{"compound": "interstitial H defect in the near-interface region of an amorphous SiO2/monolayer MoS2 stack", "system": "0.4 Å into the monolayer MoS2 from interface 1, bonded to 1 O at charge +1, bonded to 1 S at charge -1", "method": "HSE06+D3(BJ)", "remark": "one site in one model", "net spin moment (charge state -1) [μB]": 0.00, "length of the H atom's shortest bond, to S (charge state -1) [Å]": 1.395, "intrinsic atomic orbital (IAO) charge of the H atom (charge state -1) [e]": 0.02}
{"compound": "N dangling-bond site backed by two Si with H added, close to the Si3N4/polar-Al0.25Ga0.75N interfaces", "system": "3.3 Å into the amorphous Si3N4 from interface 1, the metal face, (0001), of Al0.25Ga0.75N against Si3N4", "method": "HSE06", "remark": "one site in one model", "net spin moment (charge state 0) [μB]": 0.00}
{"compound": "one C atom on free-standing graphene with a divacancy rebuilt as three pentagons and three heptagons", "system": "where it lands", "method": "RPBE-D3(0) on r2SCAN+rVV10 geometries", "remark": "bonds of the sheet break open; the spin state depends on the k-mesh", "net spin moment [μB]": 0.88}
{"compound": "an O vacancy with added H near the interface of amorphous Al2O3 on β-Ga2O3(-201)", "system": "6.0 Å into the β-Ga2O3 from interface 1", "method": "HSE06", "remark": "one site in one model; the passivant doesn't stay bonded at the defect; its depth differs with its charge", "net spin moment (charge state +3) [μB]": 0.00, "length of the H atom's shortest bond, to O (charge state +3) [Å]": 0.977, "intrinsic atomic orbital (IAO) charge of the H atom (charge state +3) [e]": 0.39}